{"formula": "GeSi13", "sg": "R3", "case": "tin atom occupying a silicon lattice site (Sn_{Si}) (site 2 of 5), 1 in every 39 substituted", "xc": "r2SCAN", "lattice constant a [Å]": 10.26, "lattice parameter c [Å]": 9.491, "mean distance between the dopant and its 4 nearest neighbours [Å]": 2.546, "volume change per atom [%]": 1.355}
{"formula": "CaPb15Se16", "sg": "Im-3m", "xc": "r2SCAN", "lattice constant a [Å]": 12.34}